{"compound": "vanadium gallium carbide V5GaC2", "space_group": "P6_3/mmc", "method": "r2SCAN, with faces that a learned potential relaxed and DFT didn't", "energy of formation of a 5 nm nanocrystal based on surface slabs optimised with an ML potential instead of DFT [eV atom⁻¹]": -0.182}